With r²SCAN, we obtain for amorphous SiO2/largely crystalline HfO2 with an oxide layer whose cations are 50% Ca and 50% Ta (remark: a learned potential made the glass) a change in threshold voltage of -0.554 V, an increase in stack thickness of 2.714 Å and a formation energy E_f per cation (crystalline oxide reference) of -0.331 eV. With r²SCAN, we obtain for amorphous SiO2/largely crystalline HfO2 with an oxide layer whose cations are 75% V and 25% Nb (remark: a learned potential made the glass) a change in threshold voltage of -0.271 V, an increase in stack thickness of 3.616 Å and a formation energy E_f per cation (crystalline oxide reference) of -0.170 eV. With r²SCAN, we obtain for amorphous SiO2/largely crystalline HfO2 with an oxide layer whose cations are 75% Ta and 25% Li (remark: a learned potential made the glass) a change in threshold voltage of -0.517 V, an increase in stack thickness of 2.715 Å and a formation energy E_f per cation (crystalline oxide reference) of -0.029 eV. With r²SCAN, we obtain for amorphous SiO2/largely crystalline HfO2 with an oxide layer whose cations are 75% Y and 25% Ti (remark: a learned potential made the glass) a change in threshold voltage of -0.217 V, an increase in stack thickness of 2.559 Å and a formation energy E_f per cation (crystalline oxide reference) of -0.055 eV.